Compound; System; Functional; Remark; Added lattice thermal resistivity Δ(1/κ_L) at 300 K [m K/kW]
beta-silicon nitride; S atom occupying a N lattice site, N 2c site on the threefold axis, +1 charge state, free-carrier scattering neglected, defect concentration 1 × 10²⁰ cm⁻³, directionally averaged; PBEsol (partly with r2SCAN force constants) + T-matrix and Boltzmann transport; "the same calculation in r2SCAN missed its lab check on dopants that give free carriers; the defect's scattering is probably a little low; this method makes the pure crystal's conductivity far too high"; 3.9